Task: estimate the GGA-PBE result for VO2(B).
Answer: average first-shell bond length around the V site 1.922 angstrom